Crystal & Space group & Functional & Remark & Result & measured \\
\hline
CuNiF$_4$ & P2$_1$/c & HSE06 hybrid DFT & - & electronic part of the relative permittivity (ε$_{el}$) 2.50; refraction index 1.58; double refraction 0.043; normal-incidence reflectance below the band gap 0.051; α$_{el}$ 5.35 Å³ per formula unit & - \\
matteuccite (NaHSO$_4$·H$_2$O) & - & r2SCAN meta-GGA & - & electronic part of the relative permittivity (ε$_{el}$) 2.14; ε$_{ion}$ 2.64; refraction index 1.46; double refraction 0.048; normal-incidence reflectance below the band gap 0.035; α$_{el}$ 7.00 Å³ per formula unit & refractive index = 1.46 (at 589 nm, middle principal value, 298 K) \\
Cu4O(SeO3)3 & P-1 & r²SCAN and HSE06 & - & electronic part of the relative permittivity (ε$_{el}$) 3.41; ε$_{ion}$ 2.95; refraction index 1.85; double refraction 0.073; normal-incidence reflectance below the band gap 0.088; α$_{el}$ 25.9 Å³ per formula unit & - \\
AgAlSi$_3$O$_8$ & P$\bar{1}$ & r2SCAN meta-GGA & - & electronic part of the relative permittivity (ε$_{el}$) 2.61; ε$_{ion}$ 3.56; refraction index 1.62; double refraction 0.024; normal-incidence reflectance below the band gap 0.055; α$_{el}$ 14.2 Å³ per formula unit & - \\
ScGe$_2$TaO$_8$ & I$\bar{4}$m2 & r2SCAN meta-GGA & - & electronic part of the relative permittivity (ε$_{el}$) 4.36; ε$_{ion}$ 11.8; refraction index 2.09; double refraction 0.114; normal-incidence reflectance below the band gap 0.124; α$_{el}$ 16.9 Å³ per formula unit & - \\
SrSi$_2$O$_5$ & Cmce & HSE06 hybrid DFT & - & electronic part of the relative permittivity (ε$_{el}$) 3.13; refraction index 1.77; double refraction 0.045; normal-incidence reflectance below the band gap 0.077; α$_{el}$ 8.13 Å³ per formula unit & - \\
Y$_3$Mn$_2$Sb$_3$O$_{14}$ & R$\bar{3}$m & r²SCAN+U and HSE06 & has imaginary modes & electronic part of the relative permittivity (ε$_{el}$) 3.85; refraction index 1.96; double refraction 0.004; normal-incidence reflectance below the band gap 0.105; α$_{el}$ 31.7 Å³ per formula unit; highest longitudinal-optic (LO) polar mode frequency 781 cm⁻¹ & - \\
Mg$_2$HfTiN$_4$ & P2/m & HSE06 hybrid DFT & - & electronic part of the relative permittivity (ε$_{el}$) 7.78; refraction index 2.79; double refraction 0.493; normal-incidence reflectance below the band gap 0.223; α$_{el}$ 13.9 Å³ per formula unit & - \\
BaLa2Te4 & Cmcm & r²SCAN and r²SCAN+rVV10 & has imaginary modes & electronic part of the relative permittivity (ε$_{el}$) 7.14; refraction index 2.67; double refraction 0.046; normal-incidence reflectance below the band gap 0.207; α$_{el}$ 44.2 Å³ per formula unit; highest longitudinal-optic (LO) polar mode frequency 176 cm⁻¹ & - \\
wurtzite BeS & - & r2SCAN meta-GGA & - & electronic part of the relative permittivity (ε$_{el}$) 4.94; ε$_{ion}$ 2.08; refraction index 2.22; double refraction 0.023; normal-incidence reflectance below the band gap 0.144; α$_{el}$ 3.92 Å³ per formula unit & - \\
KNaMg$_2$Si$_4$O$_{10}$F$_2$ & C2/m & r2SCAN meta-GGA & - & electronic part of the relative permittivity (ε$_{el}$) 2.37; ε$_{ion}$ 3.81; refraction index 1.54; double refraction 0.025; normal-incidence reflectance below the band gap 0.045; α$_{el}$ 18.0 Å³ per formula unit & - \\
AgBiFe$_2$O$_6$(O$_2$) & P1 & HSE06 hybrid DFT & - & electronic part of the relative permittivity (ε$_{el}$) 9.41; refraction index 3.07; double refraction 1.018; normal-incidence reflectance below the band gap 0.258; α$_{el}$ 27.5 Å³ per formula unit & - \\
ZnInGaTe$_4$ & I$\bar{4}$ & r²SCAN and r²SCAN+rVV10 & - & electronic part of the relative permittivity (ε$_{el}$) 9.03; ε$_{ion}$ 2.79; refraction index 3.00; double refraction 0.045; normal-incidence reflectance below the band gap 0.251; α$_{el}$ 38.5 Å³ per formula unit & - \\
beta-Zr$_2$O(PO$_4$)$_2$ & - & HSE06 hybrid DFT & - & electronic part of the relative permittivity (ε$_{el}$) 3.12; refraction index 1.77; double refraction 0.134; normal-incidence reflectance below the band gap 0.077; α$_{el}$ 17.1 Å³ per formula unit & - \\
BaCaMgSb2 & #36 & HSE06 hybrid DFT & - & electronic part of the relative permittivity (ε$_{el}$) 8.93; refraction index 2.99; double refraction 0.040; normal-incidence reflectance below the band gap 0.249; α$_{el}$ 28.6 Å³ per formula unit & - \\
Ba$_2$LaAlS$_5$ & Cmc2$_1$ & r²SCAN and r²SCAN+rVV10 & - & electronic part of the relative permittivity (ε$_{el}$) 4.88; ε$_{ion}$ 6.72; refraction index 2.21; double refraction 0.089; normal-incidence reflectance below the band gap 0.142; α$_{el}$ 33.0 Å³ per formula unit & - \\
K4BeP2 & R-3m & HSE06 hybrid DFT & - & electronic part of the relative permittivity (ε$_{el}$) 3.91; refraction index 1.98; double refraction 0.178; normal-incidence reflectance below the band gap 0.108; α$_{el}$ 26.0 Å³ per formula unit & - \\
CdBr$_2$ & P6$_3$mc & r²SCAN and r²SCAN+rVV10 & - & electronic part of the relative permittivity (ε$_{el}$) 3.85; ε$_{ion}$ 3.61; refraction index 1.96; double refraction 0.156; normal-incidence reflectance below the band gap 0.106; α$_{el}$ 10.0 Å³ per formula unit & CdBr2 (R-3m): refractive index = 1.866 (at 589 nm, least principal value) \\
Sr$_2$InSbSe$_5$ & Cmc2$_1$ & HSE06 hybrid DFT & - & electronic part of the relative permittivity (ε$_{el}$) 7.93; refraction index 2.82; double refraction 0.381; normal-incidence reflectance below the band gap 0.227; α$_{el}$ 41.5 Å³ per formula unit & - \\
epsilon-VO(PO$_4$) & Cc & HSE06 hybrid DFT & - & electronic part of the relative permittivity (ε$_{el}$) 3.78; refraction index 1.95; double refraction 0.113; normal-incidence reflectance below the band gap 0.103; α$_{el}$ 9.40 Å³ per formula unit & - \\
AgIn(SeO$_4$)$_2$ & C2/m & r2SCAN meta-GGA & - & electronic part of the relative permittivity (ε$_{el}$) 3.28; ε$_{ion}$ 5.10; refraction index 1.81; double refraction 0.073; normal-incidence reflectance below the band gap 0.083; α$_{el}$ 18.0 Å³ per formula unit & - \\
Y$_5$AgSe$_8$ & F$\bar{4}$3m & r²SCAN and r²SCAN+rVV10 & - & electronic part of the relative permittivity (ε$_{el}$) 6.04; ε$_{ion}$ 5.89; refraction index 2.46; double refraction 0.000; normal-incidence reflectance below the band gap 0.178; α$_{el}$ 60.8 Å³ per formula unit & - \\
Li$_2$B$_2$O$_4$(OH)$_4$ & P2$_1$/c & r²SCAN and r²SCAN+rVV10 & - & electronic part of the relative permittivity (ε$_{el}$) 2.38; ε$_{ion}$ 2.05; refraction index 1.54; double refraction 0.105; normal-incidence reflectance below the band gap 0.045; α$_{el}$ 10.0 Å³ per formula unit & - \\
AgPtF$_5$ & C2/c & r2SCAN meta-GGA & - & electronic part of the relative permittivity (ε$_{el}$) 3.92; ε$_{ion}$ 1.71; refraction index 1.98; double refraction 0.258; normal-incidence reflectance below the band gap 0.108; α$_{el}$ 12.9 Å³ per formula unit & - \\